At the DFT (PBE) level, Tl2InSbS4 [I-42m] (remark: doubtful: the cell and its end members may not have kept one structure) shows an energy of mixing from Tl3SbS4 and In3SbS4 in the I-43m structure of 0.696 meV/atom.

At the WC level, TlIn2SbS4 [I-42m] (remark: doubtful: it includes the strain energy of another functional's geometry) shows an energy of mixing from Tl3SbS4 and In3SbS4 in the I-43m structure of 1.197 meV/atom.